According to HISS, a Ga vacancy next to Ca at the Ga position (V_Ga–Ca_Ga) in hexagonal GaN (net spin 1 μB at charge +1 and 0 μB at charge 0) (remark: the same atoms are lower as another defect; such values missed their lab check) has an energy released on relaxing charge state +1 from the equilibrium geometry of charge state 0 to its own of 0.75 eV, a Huang–Rhys factor on the q = +1 potential energy surface, starting from the q = 0 structure of 19, an effective harmonic phonon energy of the q = +1 potential energy curve in the +1/0 configuration coordinate diagram of 34 meV, an energy released on relaxing charge state 0 from the equilibrium geometry of charge state +1 to its own of 0.78 eV, a Huang–Rhys factor on the q = 0 potential energy surface, starting from the q = +1 structure of 20 and an effective harmonic phonon energy of the q = 0 potential energy curve in the +1/0 configuration coordinate diagram of 35 meV.
At the r²SCAN-D4/SMD//B3LYP-D4 level, the aqueous cleavage of the Si-H bond of Si(OH)3-H by NH2O⁻ (3 further explicit waters, etchant at 1 mol/L, associative path) (remark: this method missed its lab check; the change with temperature is unreliable) shows a log10 of the reaction rate per bond in 1/s from the Eyring equation at 80 °C with 1 M etchant of 3.4.
According to ωB97M-V/SMD//B3LYP-D4, the first transition state in the aqueous cleavage of the Si-N bond of Si(NH2)F2-N(SiH3)2 (a cluster model of silicon nitride) by HF with HCl (3 further explicit waters, etchant at 1 mol/L, its parts already together, associative path; at this point: Si-F forms and H transfer) has a WBI(Si–N_leaving) of 0.84, a q_IAO(central Si) of 1.97 e, a leaving N atom charge (IAO) of -1.34 e and a Si-F WBO (bond being formed) of 0.14.
According to DD-PBE0 on HSE06 geometries, Mn at the Zr position (Mn_Zr) in monoclinic ZrO2 (charge +2, spin 1/2, about C1 symmetry) (remark: the ground state is unsure; may be spin-contaminated) has a total manganese spin population of 2.96 electrons, a total oxygen spin population of -2.04 electrons and a total zirconium spin population of 0.08 electrons.
At the PBEsol on HSE06 geometries level, Sr at the Ga position (Sr_Ga) in beta-Ga2O3 (charge +1, spin 1, on the Ga site with 6 O at a mean 2.00 Å, about Cs symmetry) (remark: a lower, rearranged state exists) shows a total gallium spin population of -0.02 electrons, a total oxygen spin population of 2.00 electrons and a total strontium spin population of 0.02 electrons.
According to r²SCAN, polar orthorhombic (Pca21) Hf0.5Zr0.5O2 (clamped to the polar phase's (101) plane at -1% biaxial strain, in its own lowest orientation, one quasi-random Hf16Zr16O64 cell) (remark: not checked against measurements) has a smallest of the three pseudocubic lattice parameters of 5.000 Å, an intermediate pseudocubic lattice constant of 5.075 Å and a longest edge of the pseudocubic cell of 5.264 Å.
At the ωB97M-V//r²SCAN+rVV10 level, the reaction 2 Sb (top layer) → Sb2(g) + a dimer vacancy (desorption of a group V dimer) at the two atoms of one dimer (bare Sb and bare Sb) on clean 2×1 Si(001) with all top-layer sites occupied by antimony (2.36 nm² cell) (remark: not checked against measurements; for the first to leave a perfect terrace; its electronic state is in doubt) shows an E_rxn to fully separated products of 5.62 eV.
At the rev-vdW-DF2 level, Al(CH3)3* on Al/Ir-terminated IrAl(110) precovered with 2.9 PF3/nm² (1.02 nm² cell) (remark: a bond is so stretched that an adsorbate may be little more than its pieces; an adsorbed state may be short-lived) shows a minimum adsorbate–surface Al–Ir distance of 2.56 Å, a shortest bond from adsorbate Al to surface Al of 3.01 Å, a minimum adsorbate–surface C–Ir distance of 2.19 Å and an aluminum–carbon bond length in the adsorbate of 1.98 Å.
At the harmonic transition-state theory on optB88-vdW//rev-vdW-DF2 level, the reaction MoH2Cp2* → MoH2(cyclo[CCHCHCHCH])(Cp)* + H* on Si-terminated tetragonal MoSi2(112) precovered with 3.0 (Cp) per nm² (1.65 nm² cell) (remark: the same calculation in rev-vdW-DF2 missed its lab check on clean surfaces' barriers; the search may have missed a lower arrangement of the layer; may be too fast, as any rise to the separated fragments isn't counted) shows a log10 of the rate constant of the forward reaction in s⁻¹ at 200 °C of -1.8, a log10 of the rate constant of the forward reaction in s⁻¹ at 300 °C of 0.7, a log10 of the rate constant of the forward reaction in s⁻¹ at 400 °C of 2.4 and a log₁₀ of the reaction probability per gas-surface collision at 300 °C, without blocking by the layer of -7.7.
According to r²SCAN+rVV10//rev-vdW-DF2, W(CH3)6(g) + 3 H2(g) → W(s) + 6 CH4(g) (remark: this method missed its lab check, putting depositions too far uphill) has a reaction energy from total electronic energies of -7.50 eV, a reaction Gibbs energy at 200 °C with all gaseous species at partial pressures of 1 bar of -8.34 eV, a reaction Gibbs energy at 300 °C with all gaseous species at partial pressures of 1 bar of -8.60 eV and a reaction Gibbs energy at 400 °C with all gaseous species at partial pressures of 1 bar of -8.84 eV.
According to transition-state theory with Eckart tunneling on PBE0-D3(BJ)//ωB97X-D3(BJ), the gas-phase protolysis SiF(OH)3 + H2O → Si(OH)4 + HF (remark: the same calculation in ωB97M-V missed its lab check on rates) has a log10 of the high-pressure-limit rate constant (cm³ molecule⁻¹ s⁻¹) at 100 °C of -27.7, a log10 of the high-pressure-limit rate constant (cm³ molecule⁻¹ s⁻¹) at 200 °C of -24.9, a log10 of the high-pressure-limit rate constant (cm³ molecule⁻¹ s⁻¹) at 300 °C of -23.1 and a log10 of the high-pressure-limit rate constant (cm³ molecule⁻¹ s⁻¹) at 400 °C of -21.8.
According to r²SCAN+rVV10, a Ga atom (in CH4GaO; bonded to O and C, and to 2 O of the surface) of the adsorbed product of the step O-GaMe2* + H2O → O-GaMe(OH)* + CH4 (earlier: GaMe3 binds at O-H and loses Me as CH4) on hydroxylated rutile SnO2(110), with 4.7 terminal OH and 4.7 bridging OH per nm² (coverage 0.78 per nm²) (remark: the product may have lower forms) has an interatomic distance between bonded Ga and O atoms of 1.84 Å, an interatomic distance between bonded Ga and C atoms of 1.94 Å, a shortest adsorbate–surface Ga–O distance of 1.91 Å, a maximum bond length r_max(Ga–O_surf) of 1.95 Å and a perpendicular height above the outermost heavy atom of the adsorbate-free substrate of 0.9 Å.
According to DFT-LDA, Ruddlesden-Popper Ca5Ti4O13 (stress-free, space group Cmc21, the ideal Ruddlesden-Popper cell's axes a ≤ b, single domain at 0 K and fixed strain) (remark: the same calculation in r2SCAN+rVV10 missed its lab check; the cell is polar, so this may be a frozen ferroelectric's response) has a b-axis large-signal dielectric constant κ for a ±1 MV/cm field swing of 107, a ΔPb at 1 MV/cm (stiffer polarity) of 9.07 μC/cm2, an energy storage density at 1 MV/cm along b, in the stiffer direction of 4.03 J/cm³, a P(1 MV/cm) − P(0) along the softer sense of b of 9.73 μC/cm2 and an energy-storage density W at E = 1 MV/cm (E ∥ b, softer polarity) of 4.56 J/cm³.
At the r²SCAN+rVV10 level, a C atom (in C4H10Ga; bonded to 3 H and C; one of 2 alike) of reacted GaEt3 (split into C4H10Ga (on Ge) and C2H5 (on Si)) on clean p(2×2)-reconstructed Si0.5Ge0.5(100) surface with asymmetric dimers (coverage 0.82 per nm²) (remark: one random arrangement of the alloy; other products may be lower) shows an interatomic distance between bonded C and H atoms of 1.09 Å, a C–C bond length of 1.53 Å and a perpendicular height above the outermost heavy atom of the adsorbate-free substrate of 1.9 Å.
At the GGA-PBEsol level, a random distribution of Sb on the Mo sublattice of cubic Mo in No. 229 (3.0 per 100 lattice sites) shows a typical spacing from one antimony atom to the closest other antimony atom of 5.30 Å, a typical nearest-neighbor distance from Sb to Mo of 2.76 Å and a typical spacing from one molybdenum atom to the closest other molybdenum atom of 2.68 Å.
According to r²SCAN, a Zn atom (bonded to 4 O; 2.77 Å from the defect) at an O vacancy holding two H (charge +2; as one H on metal and a hydroxyl; the missing O was bonded to 2 In and 1 Zn; nearest metals In at 1.8 Å, Zn at 2.5 Å, Zn at 2.7 Å, In at 2.8 Å and Zn at 3.2 Å) in amorphous In-Ga-Zn-O (In:Ga:Zn = 2:1:2) (remark: such values missed their lab check; a learned potential made the glass; the structure isn't a minimum in HSE06; includes a lasting rearrangement of the glass) has a ⁶⁷Zn NQCC (C_Q) of -22.4 MHz and an electric field gradient asymmetry parameter of 0.55.